DFT results

Crystal & Space group & System & Theory & Result \\
\hline
Hf$_2$VRh$_5$ & Pbam & Ti$_{Hf}$, 1 in 8 & HSE & density of states within about 0.4 eV of the Fermi energy 0.436 states/eV per atom \\
Mo15Co & Pm-3m & - & r²SCAN & density of states within about 0.4 eV of the Fermi energy 0.681 states/eV per atom; spin polarisation of the electronic states near the Fermi level 5.41 %; highest spin moment of any atom 1.874 Bohr magnetons \\
Mg5Rh2Pt & Pbam & Ni substituting for Pt, 1 in 4 & HSE & density of states within about 0.4 eV of the Fermi energy 0.299 states/eV per atom \\
ScIn & P4/mmm & Sc$_{In}^{0}$, 32-atom cell & TM & density of states within about 0.4 eV of the Fermi energy 0.935 states/eV per atom \\
LaAl & Cmcm & - & DFT-LDA & density of states within about 0.4 eV of the Fermi energy 0.683 states/eV per atom \\
BaAuGa & P213 & - & GGA-PBEsol & density of states within about 0.4 eV of the Fermi energy 0.417 states/eV per atom \\
Ru$_2$Pt$_5$AgAl$_7$ & Cm & V$_{Pt}^{0}$ (site 5 of 5), 45-atom cell & r²SCAN+SOC & density of states within about 0.4 eV of the Fermi energy 0.448 states/eV per atom \\
Cu4Zn4Al & I4/mmm & Hg substituting for Zn, 1 in 12 & DFT-LDA & density of states within about 0.4 eV of the Fermi energy 0.243 states/eV per atom \\
Mg$_4$Zn$_3$ & R-3 & B$_{i}^{0}$, 28-atom cell & vdW-DF2 & density of states within about 0.4 eV of the Fermi energy 0.329 states/eV per atom \\
Ta2MoGe2Si4 & C2 & - & r²SCAN & density of states within about 0.4 eV of the Fermi energy 0.295 states/eV per atom \\
TiNi$_2$Cu & P4/mmm & Pt$_{Ni}$, 12.5% Pt & r²SCAN & density of states within about 0.4 eV of the Fermi energy 0.471 states/eV per atom \\
Au6Ag & P4/mmm & Zn substituting for Ag, 1 in 4 & HSE & density of states within about 0.4 eV of the Fermi energy 0.216 states/eV per atom \\